{"formula": "TaN (tantalum nitride)", "sg": "P-6m2, #187", "case": "cleavage along the (10-10) plane, WC-type, cleaved between atomic layers 1.70 Å apart to give N- and Ta-terminated surfaces", "xc": "r2SCAN+rVV10 on r2SCAN geometries", "remark": "not checked against measurements", "relaxed W_sep (1×1 cell, total for the two surfaces) [J m-2]": 4.96, "unrelaxed work of separation (both surfaces combined) [J m-2]": 7.67, "critical stress σc for rigid cleavage, estimated at the r²SCAN peak-stress opening [GPa]": 64.9}
{"formula": "LaIr2", "sg": "Fd-3m", "case": "r2SCAN structure", "xc": "HSE06", "specific Sharvin conductance, (001) plane [×10¹⁵ S/m²]": 0.258, "specific Sharvin conductance, (110) plane [×10¹⁵ S/m²]": 0.237, "specific Sharvin conductance, (111) plane [×10¹⁵ S/m²]": 0.236}
{"formula": "NiAl (nickel monoaluminide)", "sg": "Pm-3m, #221", "case": "boron substituting for aluminum (B(Al))", "xc": "RPBE", "remark": "not checked against measurements", "relative formation energy of B (most stable site = 0) under extreme Ni-rich conditions, at which a native defect forms at no energy cost [eV]": 0.00, "relative formation energy of B (most stable site = 0) under extreme Al-rich conditions, at which a native defect forms at no energy cost [eV]": 0.31, "formation energy relative to the most stable B site, at the midpoint of the chemical potential range [eV]": 0.00}
{"formula": "clean Mo(110)", "case": "reaction [O]* + Ru(tmm)(CO)3 → [O]Ru(tmm)(CO)2* + CO (Ru(tmm)(CO)3 = tricarbonyl(trimethylenemethane)ruthenium) at a full inhibitor layer of acetic acid (bound by AcOH → C2H3O* + O* + ½ H2; 3.9 per nm²), 1.54 nm² supercell", "xc": "rev-vdW-DF2//r2SCAN+rVV10", "remark": "not checked against measurements", "reaction energy from the separated reactants to the adsorbed products [eV]": 0.29}
{"formula": "scission of surface-bound Ti(HBr)(NH) into surface-bound Ti(NH) and HBr on the N/Ti termination of TiN(100)", "xc": "harmonic transition-state theory on r2SCAN+rVV10//rev-vdW-DF2", "remark": "the same calculation in rev-vdW-DF2 missed its lab check on barriers; freeing the products takes more than this barrier; a reactant or product has no intact minimum", "log10 kf(200 °C) in s⁻¹": 8.4, "log10 kf(300 °C) in s⁻¹": 9.3, "log10 kf(400 °C) in s⁻¹": 9.9}
{"formula": "a-InGaZnO (In:Ga:Zn = 5:1:3)", "case": "O atom (bonded to 2 In and 2 Zn; 3.26 Å from the defect) at an O vacancy holding two H (charge 0; as two H on metals; the missing O was bonded to 2 In and 1 Zn; nearest metals In at 2.1 Å, In at 2.1 Å, Zn at 2.2 Å, In at 3.2 Å and Zn at 3.2 Å)", "xc": "HSE06 on r2SCAN geometries", "remark": "such values missed their lab check; a learned potential made the glass", "NQCC C_Q for ¹⁷O [MHz]": 5.49}
{"formula": "monoclinic ZrO2", "sg": "P21/c", "case": "C on O's site, charge -1, spin 1/2, on the O site with 4 Zr at a mean 2.21 Å, about C1 symmetry, nucleus: O with 4 Zr at 2.14 to 2.32 Å, 2.69 Å from the atom with the most spin", "xc": "DD-PBE0 on HSE06 geometries", "remark": "this charge is never the stable one", "isotropic hyperfine interaction with the oxygen-17 nucleus [MHz]": -16.6, "¹⁷O anisotropic hfi parameter (A∥ − a)/2 [MHz]": -5.37, "eQV_zz/h at the ¹⁷O nucleus [MHz]": -0.82, "spin density integrated over the atom's Voronoi cell [electrons]": 0.036}
{"formula": "reaction 5/8 WSi2(s) + WBr5(g) → 13/8 W(s) + 5/4 SiBr4(g)", "xc": "rev-vdW-DF2", "remark": "this method missed its lab check, putting depositions too far uphill", "electronic energy change of the reaction, ΔE [eV]": -1.98, "Gibbs reaction energy at 200 °C, all gases at 1 bar each [eV]": -2.08, "Gibbs reaction energy at 300 °C, all gases at 1 bar each [eV]": -2.09, "Gibbs reaction energy at 400 °C, all gases at 1 bar each [eV]": -2.11}
{"formula": "SiH3OC(CH3)(CHC(CH3)(O))_ads → acac_ads + SiH3_ads on IrSi(011) (Si termination, b < a < c)", "case": "acac: acetylacetonate", "xc": "RPBE//rev-vdW-DF2", "remark": "not checked against measurements; a lower, chelated state may have been missed", "ΔE_rxn (species adsorbed separately) [eV]": -1.18}
{"formula": "amorphous InGaZnO4 (cooled at 3 K/ps)", "case": "O atom (bonded to 1 In, 2 Ga and 1 Zn at 1.95 to 2.24 Å), defect-free, quenched sample 3", "xc": "LAK on r2SCAN geometries", "remark": "such values missed their lab check; a learned potential made the glass", "NQCC C_Q for ¹⁷O [MHz]": -2.41}
{"formula": "Zr(NEtMe)4 adsorbed on Si(110), with one H on each top Si atom", "case": "not dissociated, surface concentration 0.60E14 cm-2", "xc": "ωB97M-V//r2SCAN+rVV10", "remark": "not checked against measurements", "adsorption energy (negative if bound) [eV]": -0.84}
{"formula": "Si dangling bond with mixed back-bonding (two C, one N) near nitrided-SiO2-covered 4H-SiC(11-20)", "case": "0.6 Å into the 4H-SiC from interface 2, total charge 0, reaction: Si• + NH3 → Si-NH2 + H", "xc": "r2SCAN", "remark": "one path at one site in one model; the bonds that change differ from those named; not checked against measurements", "relative energy of the initial state (zero: separated neutral dangling bond and NH3 gas molecule) [eV]": -0.60, "transition-state energy relative to the isolated neutral dangling bond and gas-phase NH3 [eV]": 1.11, "final-state energy relative to the isolated neutral dangling bond and gas-phase NH3 [eV]": 0.55}